First-principles data

We ran r2SCAN on GaMgSc in No. 189 and found that its maximum local magnetic moment is 0.22 Bohr magnetons, its saturation magnetization is 0.09 T, its abs(P(EF)) is 6 % and its magnetic energy difference ΔE = E_other − EFM (lowest-energy other order) is 3 meV per magnetic atom. When MnZn3 in No. 194 is calculated with r2SCAN, the maximum local magnetic moment is 3.73 Bohr magnetons, the saturation magnetization is 0.76 T, the abs(P(EF)) is 31 % and the magnetic energy difference ΔE = E_other − EFM (lowest-energy other order) is 23 meV per magnetic atom. In the lab, MnZn3 (α) shows an ordered moment of 2.5 μB (for Mn, neutron diffraction). When Ti3Cu4Si4 in Immm is calculated with r2SCAN, the maximum local magnetic moment is 0.43 Bohr magnetons, the saturation magnetization is 0.10 T, the abs(P(EF)) is 1 % and the magnetic energy difference ΔE = E_other − EFM (lowest-energy other order) is 7 meV per magnetic atom. When LuO6U2 in No. 71 is calculated with r2SCAN, the maximum local magnetic moment is 1.33 Bohr magnetons, the saturation magnetization is 0.31 T, the abs(P(EF)) is 100 % and the magnetic energy difference ΔE = E_other − EFM (lowest-energy other order) is 13 meV per magnetic atom. When F5FeKRb2 in No. 56 is calculated with r2SCAN+U (remark: the magnetic order is undecided), the maximum local magnetic moment is 3.34 Bohr magnetons, the saturation magnetization is 0.27 T and the magnetic energy difference ΔE = E_other − EFM (lowest-energy other order) is 0.0 meV per magnetic atom. We ran r2SCAN on Mn3Rb2S4 in No. 72 and found that its maximum local magnetic moment is 4.10 Bohr magnetons, its saturation magnetization is 0.00 T and its magnetic energy difference ΔE = E_other − EFM (lowest-energy other order) is -298 meV per magnetic atom. We ran r2SCAN on Sm7Cd6Si2 in Cmmm (remark: 4f moments left out; the magnetic order is undecided) and found that its maximum local magnetic moment is 0.19 Bohr magnetons, its saturation magnetization is 0.05 T, its abs(P(EF)) is 6 % and its magnetic energy difference ΔE = E_other − EFM (lowest-energy other order) is 0.0 meV per magnetic atom. We ran r2SCAN+U on β-AsLiO5V and found that its maximum local magnetic moment is 0.72 Bohr magnetons, its saturation magnetization is 0.00 T and its magnetic energy difference ΔE = E_other − EFM (lowest-energy other order) is -2 meV per magnetic atom. When AlCrO6W in No. 102 is calculated with r2SCAN+U, the maximum local magnetic moment is 2.40 Bohr magnetons, the saturation magnetization is 0.00 T and the magnetic energy difference ΔE = E_other − EFM (lowest-energy other order) is -3 meV per magnetic atom. We ran PBE on BrEuO in No. 129 and found that its maximum local magnetic moment is 6.04 Bohr magnetons, its saturation magnetization is 0.98 T, its abs(P(EF)) is 100 % and its magnetic energy difference ΔE = E_other − EFM (lowest-energy other order) is 1 meV per magnetic atom. When H10La5Mn2Si2 in No. 139 is calculated with r2SCAN, the maximum local magnetic moment is 3.60 Bohr magnetons, the saturation magnetization is 0.00 T, the abs(P(EF)) is 0.0 % and the magnetic energy difference ΔE = E_other − EFM (lowest-energy other order) is -266.5 meV per magnetic atom. When Be3Fe in No. 115 is calculated with r2SCAN, the maximum local magnetic moment is 2.39 Bohr magnetons, the saturation magnetization is 0.00 T, the abs(P(EF)) is 0.0 % and the magnetic energy difference ΔE = E_other − EFM (lowest-energy other order) is -15 meV per magnetic atom. When PbCoO(PO4) in C2/c is calculated with r2SCAN+U, the maximum local magnetic moment is 2.82 Bohr magnetons, the saturation magnetization is 0.00 T and the magnetic energy difference ΔE = E_other − EFM (lowest-energy other order) is -197 meV per magnetic atom. When ZnFe2O4 in P4122 is calculated with r2SCAN+U, the maximum local magnetic moment is 3.95 Bohr magnetons, the saturation magnetization is 0.00 T and the magnetic energy difference ΔE = E_other − EFM (lowest-energy other order) is -209 meV per magnetic atom. When ZnFe2O4 (Fd-3m) is measured, the ordered moment is 4 μB (for Fe, 4.2 K). When ZnFe2O4 (spinel, Fd-3m) is measured, the saturation magnetisation is 0.276 T (film, nanostructure, sputtered, annealed 300 C in air, nanocrystalline, cation-disordered, field in plane). We ran r2SCAN on BN in No. 187 and found that its maximum local magnetic moment is 0.09 Bohr magnetons, its saturation magnetization is 0.01 T, its abs(P(EF)) is 27 % and its magnetic energy difference ΔE = E_other − EFM (lowest-energy other order) is 34.9 meV per magnetic atom. We ran r2SCAN on AsMn2Ni2Sb in No. 115 and found that its maximum local magnetic moment is 3.87 Bohr magnetons, its saturation magnetization is 0.99 T, its abs(P(EF)) is 67 % and its magnetic energy difference ΔE = E_other − EFM (lowest-energy other order) is 165 meV per magnetic atom.